{"compound": "Mg₃Sn₃Se₄Te₂", "space_group": "C2/m", "method": "r2SCAN meta-GGA", "formation energy [eV atom⁻¹]": -0.72}
{"compound": "In3GaTe3Se", "space_group": "Cm", "system": "+0.75% uniaxial strain along [010]", "method": "r2SCAN meta-GGA", "mean density of states in a window of roughly ±0.2 eV centred on EF [states/eV per atom]": 0.395, "E_strain [meV atom⁻¹]": 0.186, "tension-positive uniaxial stress [GPa]": 0.340}
{"compound": "Ca₂Au₄GaGe₃", "space_group": "P-4m2", "system": "at a pressure of 8 GPa", "method": "PET-OMat-S (machine-learned potential)", "cell volume per atom [Å³/atom]": 19.3}
{"compound": "hexagonal perovskite CsMgCl₃", "method": "PET-OMat-S (machine-learned potential)", "cell volume per atom [Å³/atom]": 30.1}
{"compound": "Mg4CdZnS6", "space_group": "P2/m", "system": "at 2 GPa", "method": "HSE06 hybrid DFT", "calculated electronic band gap [eV]": 2.50}
{"compound": "TiMo₂S₆", "space_group": "Cm", "method": "rev-vdW-DF2", "calculated electronic band gap [eV]": 0.00}
{"compound": "Ti2PbN", "space_group": "R-3m", "method": "DFT (PBEsol)", "bulk elastic modulus [GPa]": 132}
{"compound": "PbSnHgSe₃", "space_group": "Imm2", "method": "DFT-LDA", "mean density of states in a window of roughly ±0.2 eV centred on EF [states/eV per atom]": 0.223}
{"compound": "Al", "space_group": "P6/mmm", "method": "r2SCAN meta-GGA", "elastic constant C44 [GPa]": -3.94}
{"compound": "Ba2Ga2O5", "space_group": "Ima2", "system": "on the lattice of Ba2In2O5", "method": "HSE06 hybrid DFT", "calculated lowest direct band-gap energy E_dir [eV]": 1.916, "median ħω of optical transitions [eV]": 8.639}
{"compound": "Mg₂ZnTe₃", "space_group": "Immm", "method": "r2SCAN meta-GGA", "formation energy [eV atom⁻¹]": -0.71}
{"compound": "SnBr2", "space_group": "P-3m1", "method": "BEEF-vdW", "cell volume per atom [Å³/atom]": 38.0}